Calculated properties

Compound; Symmetry; Case; Theory; Frequency of the lowest Γ-point optical mode (negative values denote imaginary frequencies) [1/cm]
rhombohedral Sn2Si3Ge5; R3m, rhombohedral; shear strain of +0.75% between the [0001] and [1-100] directions; r²SCAN; 40.02